Crystal & Space group & System & Method & Remark & Result \\
\hline
the gas-phase protolysis Ti(CH3)2Cp2 + HI → Ti(CH3)Cp2I + CH4 & - & - & PBE0-D3(BJ)//ωB97X-D3(BJ) & the same calculation in ωB97M-V missed its lab check on activation energies & enthalpy of the singlet transition state for step 2 of 2 relative to the separated reactants at 298 K -57.0 kJ mol⁻¹ \\
the aqueous oxidation of the Si-Si bond of Si(SiH3)(OH)2-SiH3 (a cluster model of silicon) by H2O2 & - & 6 further explicit waters, etchant at 1 mol/L, multistep oxidation & PBE0-D3(BJ)/SMD//B3LYP-D4 & this method missed its lab check & activation free energy at 25 °C (largest rise from the reactants or any earlier minimum) 74.3 kJ mol⁻¹; common logarithm of the transition-state theory (TST) rate per bond per second in 1 molar etchant at 25 °C -0.2 \\
HfSi$_2$ & #63 & Hf$_{i}$ & r²SCAN & not checked against measurements; its lowest form is Hf on Si's site plus Si interstitial; a lower path may exist & migration volume ΔV$_m$ (∥ a) 1.2 Å^3; Vineyard prefactor for migration along a 19 THz; magnitude of the unstable-mode frequency at the saddle point along the a direction 2.5 THz \\
Al$_2$Cu & #140 & randomly distributed substitutional W on Al sites, 6.2 per 100 lattice sites, or 9% of the Al sites, atoms at rest, averaged over directions & LDA + Kubo-Greenwood on PBEsol geometries & - & residual electrical resistivity 85.3 μΩ-cm; residual electrical resistivity normalized by defect concentration 14 μΩ cm per % of sites \\
AlN(10-10), with one NH2 on each top Al and one H on each top N & - & band of the symmetric N-H stretch of hydrogen-bonded NH2 bonded to Al (2 modes per cell) at the reacting site after the step N-H* + N-Hf(NH2)3* → (N)2Hf(NH2)2* + NH3 (earlier: HfCl4 binds at N-H and loses Cl as HCl, then NH3 replaces the grafted group's Cl with NH2, releasing HCl (three times)), 0.9 nm² cell & r2SCAN+rVV10 & the product may have lower forms & bond length averaged over the stretching bonds 1.014 angstrom; Cartesian interatomic force constant along the bond 40.5 eV/Å²; hydrogen-bonded H···N separation 2.18 angstrom \\
Al at the Σ7 (321)[-111] symmetric tilt grain boundary in fcc Ir & - & substituting for Ir, 1.21 solute atoms per nm² & r2SCAN + Landauer transport & this method missed its lab check on pure metals' clean boundaries; may not be converged & increase in resistance-area product over the clean boundary 0.023 fΩ m²; resistance-area product 0.778 fΩ m²; average probability of electron reflection 60.9 %; Landauer G/A 0.7832 ×10¹⁵ S/m² \\
CaMgSi$_2$O$_6$ (amorphous) & - & reaction Mg-O + NH3 → Mg-NH2 + H-O of one molecule with one Mg-O bond, at one 2.19 Å bond picked as typical, with the attacked Mg bonded to 6 O, and the leaving O to 1 Si, 2 Mg and 1 Ca at angles of 93°, 113° and 138° to the bond, at the transition state & r2SCAN+rVV10 & a learned potential made the glass; other bonds change too & wavenumber of the imaginary mode with the remaining glass immobilised 515 cm-1; leaving-group distance d(Mg–O_lg) at the attacked Mg 2.98 angstrom; internuclear distance r between the attacked magnesium and the nitrogen of the attacking molecule 2.16 angstrom; internuclear distance r from the transferred H to the N of the attacking molecule 1.37 angstrom; separation between the departing oxygen and the hydrogen being transferred 1.15 angstrom \\
TiN(001)/a-ZrO$_2$/TiN(001) MIM structure with 5.2 added oxygen atoms per nm² & - & N atom (bonded to 1 N at 1.41 Å and 4 Ti at 2.02 to 2.26 Å; 2.7 Å from the defect's centre; in the electrode's outer plane) at interstitial O (2.3 Å into the electrode from the electrode's outer plane) in a stack & PBEsol ΔSCF on r2SCAN geometries & atoms' shifts narrowly missed their lab check; one small model of the interface; includes a wider rearrangement of the stack; atoms move off their sites & Fermi-level-referenced N 1s binding energy (calibrated with one measured line) 398.16 eV; shift in the nitrogen 1s binding energy from its average in the interior of the electrode in the structure without the defect 0.67 eV; initial-state contribution to the N 1s core-level shift relative to the mean line position inside the electrode without the defect 0.47 eV; screening contribution to the N 1s binding-energy shift, referenced to the average inside the electrode of the defect-free stack 0.20 eV \\
wurtzite GaN co-doped with Mg (16.7% of cation sites) and Zr (16.7% of cation sites) & - & (0001) film at 0% biaxial strain, one quasi-random Ga32Mg8Zr8N48 cell, uniform polarization reversal through the layered hexagonal structure & HSE06 on r2SCAN+rVV10 geometries & - & calculated VBM–CBM gap (at the transition state) 2.5 eV \\
amorphous InGaZnO$_4$ quenched at 3 K/ps & - & Zn atom (bonded to 4 O; 2.18 Å from the defect) at an O vacancy (charge 0; the missing O was bonded to 2 In and 2 Zn; nearest metals In at 1.9 Å, In at 1.9 Å, Zn at 2.2 Å, Zn at 2.3 Å and Ga at 3.4 Å) & HSE06 on r2SCAN geometries & such values missed their lab check; a learned potential made the glass & nuclear quadrupole coupling constant C_Q of ⁶⁷Zn -26.0 MHz \\
bare Cu(111) & - & Cl atom (in BCl2; bonded to B) of the adsorbed product of the step BCl3 → BCl2* + Cl*, coverage 1.14 per nm² & PBEsol ΔSCF on r2SCAN+rVV10 geometries & not checked against measurements; the product may have lower forms & ΔBE(Cl 2p3/2) vs. Cl bonded to B in BCl$_3$(g) (adsorbate-free surface work function Φ added) -2.93 eV \\
slab of Si(110) whose top-layer atoms are each capped with one H & - & etch step (*Si)(*SiH)Si(OH)2 + H2O(g) → (*Si)Si(OH)3 + *SiH2 (H2O breaking the Si-Si chain bond; once the site has reacted with 1 H2O), 1.25 nm² cell & HSE06-D3(BJ)//r2SCAN+rVV10 & its k-points omit Γ, so the gap may be too wide & calculated band gap of the thin slab before the reaction step, including surface states 2.48 eV; highest occupied level of the slab relative to the vacuum level before reaction -5.43 eV; energy of the lowest unoccupied state of the initial slab, referenced to vacuum -2.95 eV; calculated thin-slab band gap including surface states at the transition state 2.34 eV; calculated post-reaction thin-slab bandgap (products adsorbed, surface states included) 2.48 eV \\
Si$_3$H$_8$(ad) → SiH$_3$SiHSiH$_3$(ad) + H(ad) on Co/Si-terminated CoSi(100) precovered with CO at 3.4 × 10¹⁴ cm⁻² & - & 1.17 nm² cell & r2SCAN+rVV10//rev-vdW-DF2 & the same calculation in rev-vdW-DF2 missed its lab check on clean surfaces' barriers; the barrier may be too low, as DFT didn't follow the whole path; the slab's lower magnetic state isn't used & apparent activation barrier, referenced to the gas-phase reactant -2.64 eV \\
amorphous In-Ga oxide (In:Ga = 2:1) & - & O atom (of a hydroxyl; neighbours Ga at 1.90 Å (which has 5 O), In at 2.08 Å (5 O); H at 0.987 Å; 0.99 Å from the defect) at interstitial H (charge +1; as a hydroxyl; nearest metals Ga at 2.5 Å, In at 2.7 Å, In at 2.8 Å, Ga at 3.1 Å and In at 3.1 Å), 1 eV broadening, energy scale calibrated to ZnO's measured peak & r2SCAN with a full core hole & such values missed their lab check; a learned potential made the glass; includes a lasting rearrangement of the glass & O K-edge absorption onset at a cross section of 0.25 Mb 533.59 eV; absorption-weighted mean photon energy ⟨E⟩ at the O K edge from 528 to 548 eV 539.56 eV; O K-edge XAS peak position (1st of 3 peaks) 536.4 eV; hν at the 2nd of 3 O K-edge absorption maxima 539.0 eV; O K-edge absorption peak energy (3rd of 3 peaks) 547.0 eV \\
amorphous In-Ga-Zn oxide (In:Ga:Zn = 1:2:1) & - & Ga atom (bonded to 5 O; 2.77 Å from the defect) (the lower in coupling of 2 such) at interstitial H (charge +1; as a hydroxyl; nearest metals Ga at 2.3 Å, In at 2.6 Å, Ga at 2.8 Å, Ga at 2.8 Å and Ga at 2.9 Å) & LAK on r2SCAN geometries & such values missed their lab check; a learned potential made the glass & C_Q(⁷¹Ga) -21.6 MHz \\
AlRh & #221 & V_Rh–S complex, S next to 8 Al and 5 Rh, including the vacancy's formation, S taken from S2 gas, removed Rh referred to the pure element & r²SCAN & not checked against measurements & solution energy without ZPE correction 3.47 eV; solution energy E$_{sol}$ including zero-point energy 3.48 eV \\
a-In-Zn-O (cation ratio In:Zn = 1:3) & - & Zn atom (bonded to 4 O; 3.71 Å from the defect) at an O vacancy with one H 3.2 Å away (charge -1; as H on metal; the missing O was bonded to 4 Zn; the metals nearest to the vacant site are Zn at 1.5 Å, Zn at 1.6 Å, Zn at 2.0 Å, Zn at 2.7 Å and Zn at 3.2 Å) & HSE06 on r2SCAN geometries & such values missed their lab check; a learned potential made the glass; it may ionize in a larger cell; metals trap two of the electrons, and in HSE06 such forms are almost never as stable as charge +1 & nuclear quadrupole coupling constant C_Q of ⁶⁷Zn -16.3 MHz \\
an extra C atom in amorphous Ti35Si22N43 & - & in one cell, at the highest saddle of the easiest endless path, with nearby atoms Si 1.79, Si 1.94, Ti 1.94 Å away, without zero-point energy & r²SCAN & not checked against measurements; for H in metallic glasses such barriers are mostly above the measured ones; a learned potential made the glass & activation energy of permeation per atom, from diamond 1.91 eV \\
the gas-phase protolysis Pt(CH3)3Cp + HCOOH → Pt(HCOO)(CH3)3 + CpH & - & - & ωB97X-D3(BJ) & - & interatomic distance R(Pt-O) of the newly created bond in the first product 2.23 angstrom; Mayer bond order (MBO) of the newly formed Pt–O bond in the first product 0.62; Hirshfeld atomic charge of platinum in product 1 0.57 e; d(H–C) of the new bond in the second product 1.11 angstrom; Mayer bond order of the new H-C bond in the second product 0.92 \\
bare β-Ga2O3(010) & - & F atom (in F3Si; bonded to Si, and to Ga of the surface) of reacted SiF4 (split into F3Si (on Ga and O) and F (on Ga)), coverage 0.73 per nm² & HSE06 ΔSCF on r2SCAN+rVV10 geometries & not checked against measurements; the surface is metastable, as it has a lower form; other products may be lower & F 1s core-electron binding energy shift (ΔCEBE) relative to F bound to Si in an isolated SiF$_4$ molecule -0.69 eV \\
Zn on Si's site near the interface of pseudomorphic Si0.75Ge0.25 on Si(001) & - & 2.0 Å into the Si from interface 1, at a site bonded to 4 Si & HSE & one site in one model & total spin moment in charge state -1 1 μ_B; shortest interatomic distance from the Zn atom to a bonded neighbour, Si, charge state -1 2.350 angstrom; net atomic charge on the Zn atom from IAO population analysis, charge state -1 1.23 e; Hirshfeld spin population of the most spin-polarized atom, Si, charge state -1 0.22 μ_B \\
GaN & - & F$_{N}$–Zn$_{Ga}$ pair, in its lowest form at each charge & HSE & not checked against measurements & ΔV$_{rel}$ (q = -1, E$_F$ = E$_V$) 6.6 Å^3; defect relaxation volume in charge state -1 at E$_F$ = E$_{CBM}$ 0.5 Å^3; strain derivative of the defect formation energy, dE_f/dε, for biaxial tension in the (001) plane, q = -1, E$_F$ at the VBM -29 meV/%; lowest slope of formation energy vs. tensile strain among defect orientations, uniaxial stress along [100], charge -1, Fermi level at the valence band maximum -50 meV/%; max. dE_f/dε over orientations (uniaxial stress ∥ [100], tensile ε > 0, q = -1, E$_F$ = E$_{VBM}$) 51 meV/% \\
insertion reaction InCl$_3$ + GeH$_2$ → In(GeH$_2$Cl)Cl$_2$ in the gas phase & - & - & ωB97X-D3(BJ) & - & Hirshfeld charge on In in the product 0.52 e; Hirshfeld charge on Ge in the product 0.23 e \\
zircon-type HfO$_4$Si & - & Pd$_{Si}$ & r²SCAN & the spin is unsure & number of singly occupied orbitals in the +2 charge state 0.0; number of singly occupied orbitals in the +1 charge state 1; number of singly occupied orbitals in the 0 charge state 0.0; number of singly occupied orbitals in the -1 charge state 1; number of singly occupied orbitals in the -2 charge state 0.0; number of singly occupied orbitals in the -3 charge state 1 \\
the reaction SiH2Cl2* → SiHCl2* + H* on Ru/Si-terminated CsCl-type RuSi(110) precovered with 7.2 Cl per nm² & - & 0.97 nm² cell & RPBE//rev-vdW-DF2 & the layer rearranges into a higher form than its reference, and a lower one may exist; the surface itself rearranges; the reactant is unbound in this method, so this means little & forward activation barrier from the adsorbed reactant 0.20 eV \\
theta-Al$_2$O$_3$ & - & N$_{O}$, on the O site with 4 Al neighbours at a mean 1.93 Å, net spin 1 μB at charge 0 and 0 μB at charge -1, in a metastable form at charge 0 & DD-r2SCAN & - & acceptor level (−1/0) above E$_v$ 3.18 eV; acceptor level (−1/0) below E$_c$ 5.47 eV \\
H-passivated 4H-SiC(0001), one H per surface Si, after H→I exchange of 3.1 atoms per nm² & - & reaction H(surface) + 1/2 I2(g) → I(surface) + 1/2 H2(g), 0.98 nm² cell & RPBE//r2SCAN+rVV10 & r2SCAN+rVV10 missed its lab check on metals; on the hexagonally stacked one of this polytype's two terraces & avg. reaction energy, zero to current coverage -0.42 eV \\
bare cubic TaN(100), distorted & - & C atom (bonded to 3 H and C) of intact adsorbed EtCOOH, coverage 0.65 per nm² & RPBE ΔSCF on r2SCAN+rVV10 geometries & not checked against measurements; the thin slab distorts; the surface is metastable, as it has a lower form; the slab is probably too thin, so it may be 0.4 eV off; at best metastable, as a reacted form is lower & ΔBE (C 1s, adsorbate-free surface WF added) vs. C bonded to 3 H and C in EtCOOH gas -1.88 eV \\
NH-terminated TiN(111) with NH at every N site of the next layer & - & reaction N-H* + ZrCl4 → N-ZrCl3* + HCl (first ligand exchange), 0.93 nm² cell & r2SCAN+rVV10 & not checked against measurements & energy of adsorption before reaction, with negative values for bound states -1.65 eV; overall reaction energy, from separated reactants to separated products -1.15 eV; reaction energy ΔE, separated reactants → adsorbed products (before desorption) -1.58 eV; desorption energy of the volatile product 0.43 eV \\
bare monoclinic WO3(001) & - & reaction NH3 → NH2* + H* (dissociative adsorption), 1.08 nm² cell & HSE06-D3(BJ)//r2SCAN+rVV10 & r2SCAN+rVV10 missed its lab check on barriers; the saddle may be that of another motion & activation energy with respect to the adsorbed reactant 2.17 eV; ΔE$_{TS}$ with reactants at infinite separation as reference 0.78 eV; activation energy of the reverse reaction 0.04 eV \\
Mo(s) formation from Mo(C$_6$H$_6$)$_2$(g) and 18 N$_2$H$_4$(g) with 12 HCN(g) and 24 NH$_3$(g) as by-products & - & - & CCSD(T) with measured sublimation enthalpies & - & Δ$_r$H(298 K) -16.76 eV \\
TaN(001)/a-SiO$_2$/TaN(001) MIM structure with 4.0 added oxygen atoms per nm² & - & Si atom (bonded to 3 O at 1.65 to 1.70 Å and 1 Si at 2.41 Å; 1.2 Å from the defect's centre; 5.1 Å into the amorphous SiO2 from the electrode's outer plane) at an O vacancy (3.9 Å into the amorphous SiO2 from the electrode's outer plane) in a stack & r2SCAN ΔSCF & atoms' shifts narrowly missed their lab check; one small model of the interface; the shift's zero is unsure by a few tenths of an eV; the frozen core made Si's shifts 12% too large in test molecules & Si 2p XPS peak shift toward higher binding energy relative to the mean line of defect-free a-SiO$_2$ at 3–5.5 Å from the metal -1.11 eV \\